zinc-blende ZnS in F-43m, Na on Zn's site next to interstitial H, charge 0, C3v symmetry, local vibrational mode: the 5th highest of 8, 2-fold degenerate, in a phonon gap by r2SCAN meta-GGA → fraction of the mode's kinetic energy on a Zn atom 2.81 Å from the defect's Na atom (3rd largest fraction among 3 such atoms) 0.04
gas-phase dissociation HfH(iPr)3⁻ → HfH(iPr)2⁻ + iPr by ωB97M-V//ωB97X-D3(BJ) (remark: not checked against measurements; the ion is at best metastable) → reaction energy for dissociation at 0 K 2.72 eV
β-Ga2O3 in C2/m, vacancy of O, on the O site with 3 Ga neighbours at a mean 1.91 Å, net spin 1 μB at charge +1 and 0 μB at charge 0, in a metastable form at charge 0 by HSE06 hybrid DFT (remark: one charge is never the lowest (negative U); the host also self-traps holes; such values missed their lab check) → PL FWHM (0 K, hole capture, initial charge 0) 0.52 eV
SiF adlayer on Si-terminated C54-TiSi2(111), in-plane cell area 1.36 nm² by r²SCAN+rVV10//rev-vdW-DF2 (remark: not checked against measurements; lies above a mixture of thinner and denser layers in rev-vdW-DF2) → average formation energy ΔE_form per adsorbed species at 7.3 adsorbates/nm², with gaseous HF, SiH4 and H2 as references -1.50 eV
interstitial O at the Σ5 (310)[001] symmetric tilt grain boundary in fluorite CoSi2, boundary loaded with 1.12 solute atoms per nm² by r2SCAN meta-GGA (remark: a lower structure may exist) → shortest O–Si interatomic distance 1.71 Å, net Bader charge of the O solute atom -1.79 e, segregation-induced normal expansion of the grain boundary, relative to the undecorated boundary 0.03 Å
V_O with added F near the a-HfO2/a-InGaZn4O7 interface, at a depth of 0.6 Å in amorphous InGaZn4O7 from interface 1 by HSE06 hybrid DFT (remark: one site in one model; a nearby site is lower; a lower state of another sort isn't counted; includes a wider rearrangement of the stack; a lower structure may be missing; not checked against measurements) → passivation energy with respect to molecular F2 for EF at midgap of amorphous InGaZn4O7 (exothermic < 0) -3.12 eV, reaction energy of passivation by HF with release of 1/2 H2, Fermi level at midgap of amorphous InGaZn4O7 (negative = exothermic) -0.22 eV
amorphous Al2O3 with a surface F coverage of 7.2 nm⁻², etch step *AlF2 + HCl(g) → *AlF2-Cl + H (on 1 O) (HCl splitting its H-Cl bond), starting bonds around the site's Al atom, in Å: r(Al–F) = 1.65 and 1.72, r(Al–O) = 1.79 and 1.82, lateral cell area 1.11 nm² by r²SCAN+rVV10 (remark: one patch of a glass that a learned potential made; one site of one small amorphous model; the surface is metastable, as it has a lower form) → Al-Cl distance at the transition state (a bond that the reaction forms) 2.60 Å, chlorine–hydrogen separation in the transition state for the bond that breaks 1.36 Å
dissociation of MoO3 into MoO2 and O in the gas phase by PBE0-D3(BJ)//ωB97X-D3(BJ) (remark: not checked against measurements) → bond dissociation energy (BDE) at 0 K 5.71 eV
O vacancy near the interface of an amorphous HfO2 layer on a WS2 monolayer, 6.1 Å into the amorphous HfO2 from interface 1, total charge +1, reaction: H in the O vacancy → the vacancy + H on a nearby anion by HISS (remark: one path at one site in one model; not checked against measurements) → activation energy of the forward reaction 3.03 eV, reverse reaction barrier 0.36 eV, reaction energy ΔEr (EFS − EIS) 2.67 eV
non-crystalline In2O3, O atom (bonded to 3 In; 2.87 Å from the defect) at an O vacancy (charge +2; the missing O was bonded to 3 In; nearest metals In at 2.2 Å, In at 2.4 Å, In at 2.6 Å, In at 3.2 Å and In at 3.6 Å) by r2SCAN meta-GGA (remark: not checked against measurements; a learned potential made the glass; without the cell's charged background, about 0.2 eV higher per unit of positive charge; with the core hole its sign may differ) → initial-state ΔBE(O 1s) vs. the O mean in the defect-free film -0.12 eV, initial-state ΔBE(O 1s) vs. the same atom without the defect 0.02 eV
hexafluorobutadiene adsorbed on Ge(100)-(2×1), with one H on each dimer atom, coverage 0.78 per nm², reacted: C4HF6 (with H from the surface, on Ge), 1 C-F bond opened and 1 C-F bond formed by rev-vdW-DF2//r²SCAN+rVV10 (remark: not checked against measurements; other products may be lower) → reactive adsorption energy relative to the gas-phase molecule (negative = exothermic) -2.15 eV
gaseous SnFCl, name: chlorofluorotin by CCSD(T)//ωB97X-D3(BJ) (remark: not checked against measurements) → vertical ionization potential 10.72 eV, adiabatic ionisation energy 10.49 eV, vertical EA 1.15 eV, adiabatic electron affinity (EA_a) 1.33 eV, vertical detachment energy of the anion 1.49 eV
low-density amorphous InGaZnO4 (4.75 g/cm³), O atom (bonded to 2 In, 1 Ga and 1 Zn; 3.80 Å from the defect) at an O vacancy holding one H (charge +1; as H on metal; the missing O was bonded to 2 In and 1 Ga; nearest metals Ga at 1.9 Å, In at 2.4 Å, In at 2.9 Å, Zn at 3.3 Å and Zn at 4.0 Å) by r2SCAN meta-GGA (remark: not checked against measurements; a learned potential made the glass; without the cell's charged background, about 0.2 eV higher per unit of positive charge; with the core hole its sign may differ) → initial-state ΔBE(O 1s) vs. the O mean in the defect-free film 0.86 eV, initial-state ΔBE(O 1s) vs. the same atom without the defect 0.14 eV
a single Cu adatom on Cu(100) with Ti in a quarter of its top layer by DFT (PBEsol) (remark: the added element's arrangement is assumed) → d_min(adatom–Cu) at the lowest-energy adsorption site 2.36 Å, height above the topmost atom of the clean surface at the most stable adsorption site 1.37 Å, Bader partial charge at the energetically preferred site -0.22 e, adatom spin moment magnitude (Hirshfeld) at the preferred adsorption site 0.02 μ_B
Bi single atom + V_S(top) + V_S(bottom), nearest pair, in free-standing 1T-TiS2 monolayer, saddle-point geometry for through-sheet diffusion by r²SCAN+rVV10 → E_def of the sheet 2.34 eV
H interstitial in amorphous In-Ga-Zn-O (In:Ga:Zn = 4:1:1) by HISS (remark: a learned potential made the glass; not checked against measurements; leaves out levels buried in the valence band; some of its traps are shallow in r2SCAN, and may ionise in a larger cell) → standard deviation over sites of the filled Kohn-Sham defect level (charge -1, as a hydroxyl beside two trapped electrons) 0.51 eV